monoclinic intermetallic CoNi₃Al₂ (space group P2/m) by PBEsol => lowest zone-center optical phonon frequency (negative if imaginary) 104.1 cm-1